HSE06-D3(BJ)//r2SCAN+rVV10 gives the reaction [C4H10N]* + MoO2Cl2 → Cl* + [C4H10N]MoO2Cl* at a full inhibitor layer of butylamine (bound by BuNH2 + OH* → C4H10N* + H2O; 3.6 per nm²), less one molecule per cell, on amorphous Al₂O₃ with 7.2 OH/nm² (cell footprint 1.11 nm²) (remark: not checked against measurements; one patch of a glass that a learned potential made; other bonds change too; the slab has a lower form) an energy change of reaction from isolated reactants to adsorbed products of -1.93 eV and a ΔE_rxn (separated reactants → separated products) of 0.31 eV. ωB97M-V//r2SCAN+rVV10 gives the reaction [C4H9S]* + HfCl4 → Cl* + [C4H9S]HfCl3* at a full inhibitor layer of butanethiol (bound by BuSH + OH* → C4H9S* + H2O; 3.1 per nm²), less one molecule per cell, on amorphous Ta₂O₅ with 4.7 OH/nm² (cell footprint 1.27 nm²) (remark: not checked against measurements; one patch of a glass that a learned potential made; the slab has a lower form) an energy change of reaction from isolated reactants to adsorbed products of -2.02 eV and a ΔE_rxn (separated reactants → separated products) of 0.51 eV. HSE06-D3(BJ)//r2SCAN+rVV10 predicts that the etch step (*Si)CF3 + F2(g) → *SiF + CF4(g) (F2 breaking the last C-Si back bond; once the site has reacted with 2 F2; C in place of the reacting Si atom) on fluorine-passivated Si(100)-2×1 surface with one fluorine atom on each dimer atom (computational cell spanning 1.18 nm² in the surface plane) (remark: not checked against measurements; may include the relief of strain in an etched pit) has a ΔE (separated reactants → separated products) of -6.77 eV. optB88-vdW//rev-vdW-DF2 predicts that splitting of BH₂OC(CH₃)(CHC(CH₃)(O))* on Ru(10-11) into co-product adsorbates acetylacetonate (acac*) and BH₂* (acac: acetylacetonate) (remark: not checked against measurements) has a reaction energy relative to isolated adsorbed species, without coadsorbate interactions of -0.20 eV. ωB97M-V//r2SCAN+rVV10 gives the reaction O-H* + MoO2(acac)2 → O-MoO2(acac)* + Hacac (MoO2(acac)2 = bis(acetylacetonato)dioxomolybdenum) on amorphous WO3 with 4.1 OH per nm² (a model of tungsten's native oxide) (1.46 nm² cell) (remark: not checked against measurements; one patch of a glass that a learned potential made) a ΔE_rxn (separated reactants → separated products) of -0.91 eV. rev-vdW-DF2 gives MoO(CH₂CHCH₂)* → MoO* + CH₂CHCH₂* on Mo(321) (remark: this method puts whole depositions too far uphill) a reaction energy relative to isolated adsorbed species, without coadsorbate interactions of -0.36 eV. optB88-vdW//rev-vdW-DF2 predicts that the reaction AlCl3* → AlCl2* + Cl* on Al-terminated Al3Ti(110) (remark: this method puts whole depositions too far uphill) has a reaction energy relative to isolated adsorbed species, without coadsorbate interactions of 0.22 eV. optB88-vdW//rev-vdW-DF2 predicts that the reaction Ir(hfac)* + O* → Ir* + CF3C(O)2CHC(CF3)O* on Ir(111) (hfac: hexafluoroacetylacetonate) (remark: this method puts whole depositions too far uphill) has a reaction energy relative to isolated adsorbed species, without coadsorbate interactions of 0.67 eV.